Simulation summary

crystal; space group; system; theory; C_Q(²⁵Mg) [MHz]; atomic spin population (Voronoi partitioning) [electrons]
MgO; Fm-3m; Sc on Mg's site next to Sc on Mg's site, charge 0, spin 1, about D2h symmetry, nucleus: Mg with 6 O at 2.08 to 2.15 Å, 2.95 Å from the atom with the most spin, mean of 4 alike; PBEsol on HSE06 geometries; -1.03; 0.022